DFT results

crystal, space group, functional, remark, ΔH_mix relative to SrLi2GeS2Se2 (C2) and SrAu2GeS2Se2 (C2) [meV per atom]
SrLiAuGeS2Se2, P1, DFT-HSE06, doubtful: the cell and its end members may not have kept one structure, 27.38